First-principles data

1. LiNbWO6 (space group P1): r2SCANh, of the electrons alone, at long wavelengths birefringence 0.479, refractive index 1.965
2. β-dibarium titanate, temperature: 300: Boltzmann equation in PET-MAD, on a structure that the potential relaxed and DFT didn't mean lattice thermal conductivity at 300 K by the Boltzmann equation in a learned potential 1.21 W/(m K), lattice thermal conductivity in its best direction at 300 K by the Boltzmann equation in a learned potential 1.45 W/(m K), lattice thermal conductivity in its worst direction at 300 K by the Boltzmann equation in a learned potential 1.07 W/(m K), ratio of the best direction's lattice thermal conductivity to the worst's at 300 K by the Boltzmann equation in a learned potential 1.34, mean lattice thermal conductivity with one isotope of each element at 300 K by the Boltzmann equation in a learned potential 1.22 W/(m K), mean width of the phonons, as a share of their frequency, at 300 K by the Boltzmann equation in a learned potential 4.87 %
3. B$_{3}$O$_{2}$F$_{5}$ (space group P2$_{1}$/c, monoclinic), (001) surface: r2SCAN surface energy 0.0 J/m²
4. Nb4Tc4H (space group P4/mmm): r2SCAN formation energy -0.3 eV per atom
5. Ge$_{9}$O$_{3}$N$_{10}$ (space group P2$_{1}$/m, monoclinic): r2SCAN density 4.13 g/cm³, energy above competing phases 28 meV/atom, cohesive energy 4.62 eV/atom
6. zinc indium aluminum sulfide ZnInAlS$_{4}$ (space group Imma, orthorhombic), bands: hse06, direction: fastest, kelvin: 300, field: 100, length: 50: ensemble Monte Carlo (on r2SCAN's valleys corrected by HSE06) electron mobility along the field by Monte Carlo 180 cm²/(V s)
7. PdU2S4 (space group No. 43): PBEsol+U electronic permittivity 14.63, lowest optical vibration 57 cm⁻¹, highest vibration at Γ, with the longitudinal shift 332 cm⁻¹, largest principal refractive index 4.31, mean Born charge of Pd -1.42 e
8. ThMgAsN (space group P3m1, trigonal): r2SCAN shear modulus 51 GPa, Young's modulus 130 GPa
9. calcium ytterbium silicide CaYbSi (space group F$\bar{4}$3m, cubic): r2SCAN+rVV10 density 4.60 g/cm³, energy above competing phases 63 meV/atom, cohesive energy 3.62 eV/atom
10. WSbI (space group P63mc): r2SCAN+rVV10 calculated least direct gap 1.29 eV
11. potassium cuprate(III) (space group Immm, orthorhombic): r2SCAN+U lattice thermal conductivity along a at 300 K by the Boltzmann equation in r2SCAN+U 2.10 W/(m K), lattice thermal conductivity along b at 300 K by the Boltzmann equation in r2SCAN+U 3.21 W/(m K), lattice thermal conductivity along c at 300 K by the Boltzmann equation in r2SCAN+U 12.48 W/(m K), lattice thermal conductivity in its best direction at 300 K by the Boltzmann equation in r2SCAN+U 12.48 W/(m K), free path beyond which half of the heat is carried at 300 K by the Boltzmann equation in r2SCAN+U 7.5 nm, mean lattice thermal conductivity with one isotope of each element at 300 K by the Boltzmann equation in r2SCAN+U 6.00 W/(m K)
12. titanium beryllium silicide Ti$_{4}$Be$_{5}$Si$_{3}$ (space group Pmn2$_{1}$, orthorhombic): r2SCAN bulk modulus 146 GPa